Calculated properties

hexagonal intermetallic ScNi3Ga2 (space group P6_3/mmc, No. 194); DFT-HSE06; lowest q = 0 optical phonon frequency ν_opt (minus sign if imaginary) 78.77 cm-1
trigonal calcium sodium selenide (CaNa2Se2) (space group P-3m1, No. 164); DFT-HSE06; electron effective mass 0.23 m_0